Compound; Case; Functional; Remark; Mean bond length at O sites [angstrom]
Pca2₁ ZrO2 with 6.25% Er on cation sites, compensated by vacancies on 1.56% of O sites; (111) film, equibiaxial strain 0%, one SQS realization, cell contents Zr30Er2O63; r2SCAN+rVV10; -; 2.147
ZrO2 (polar orthorhombic, No. 29) doped with Ge and Ti on 3.12% and 3.12% of the cation sites respectively; fully relaxed, single Zr30GeTiO64 SQS; r2SCAN+rVV10; -; 2.122
tetragonal (P42/nmc) Hf0.75Zr0.25O2 with Ga on 6.25% of the cation sites and compensating vacancies on 1.56% of the O sites; stress-free, one quasi-random Hf23Zr7Ga2O63 cell; r2SCAN+rVV10; the tetragonal cell is distorted, and is tetragonal only on average; 2.116